Computed values

Compound, Functional, Result
orthorhombic Ag2BaSnSe4(010)/rhombohedral Ba2NF(0001) junction, r2SCAN+rVV10, work of separation (WoS) 0.791 J/m²; shortest film–substrate distance 2.60 Å; potential step due to the interface dipole 1.35 eV
TiSi2(010) (Cmcm)/hexagonal Zr5Si3(10-10) junction, r2SCAN+rVV10, work of separation (WoS) 4.13 J/m²; shortest film–substrate distance 2.61 Å; ΔΦ (TiSi2 relative to Zr5Si3) 1.59 eV
tetragonal SnO2(110) on trigonal CaIr2P2(10-10), r2SCAN+rVV10 with HSE06 band edges, ΔEv (SnO2 relative to CaIr2P2) -2.74 eV; ΔEc (SnO2 relative to CaIr2P2) -0.554 eV
P-4m2 InGaAs2(100) [zincblende (110)] on P2/c ZnWO4(110), r2SCAN+rVV10 with HSE06 band edges, ΔEv (InGaAs2 relative to ZnWO4) 3.51 eV; ΔEc (InGaAs2 relative to ZnWO4) -0.280 eV